Simulation summary

LDA predicts that P substituting for C in ZrTi2C (P63/mmc) (25% P) has a mean density of states in a window of roughly ±0.4 eV centred on EF of 0.867 states/eV per atom. GFN1-xTB (tight binding) predicts that a neutral selenium vacancy (next to 3 W) in NbWSe2S2 (P3m1) (24-atom host supercell) has a mean density of states in a window of roughly ±0.4 eV centred on EF of 0.559 states/eV per atom.